[DFT (PBE)] GeSn2N4 [Pm]: ⟨d⟩ from the Sn site to its 4 NNs = 2.050 angstrom